First-principles data

| compound | system | theory | remark | H···A contact length of the accepted hydrogen bond (D = O) [Å] | vertical offset Δz from the highest non-H atom of the pre-adsorption surface [Å] |
|---|---|---|---|---|---|
| hydroxylated α-Al2O3(0001), with 15.3 bridging OH per nm² | Cl atom (in Cl3Zr; bonded to Zr; accepting an H bond from O; Cl-Zr 2.42 Å; one of 2 alike) of the adsorbed product of the step O-H* + ZrCl4 → O-ZrCl3* + HCl, coverage 0.73 per nm² | r²SCAN+rVV10 | the product may have lower forms | 2.37 | 2.9 |